DFT results

Compound & System & Theory & Remark & Surface work function in the presence of the adsorbate [eV] \\
\hline
Ir(111)-(2×2) with 0.25 ML of O in fcc sites & reacted SiH4 (split into SiH2 (on Ir and O) and 2 × H (on Ir)), coverage 0.98 × 10¹⁴ cm⁻² & r2SCAN on r2SCAN+rVV10 geometries & other products may be lower & 5.50 \\
clean Ru(0001) surface & adsorbed product of the step Pt(MeCp)Me3 → C9H15Pt* + H* (Pt(MeCp)Me3 dissociates at a C-H bond of the ring's methyl), coverage 0.99 × 10¹⁴ cm⁻² & r2SCAN on r2SCAN+rVV10 geometries & the product may have lower forms & 3.50 \\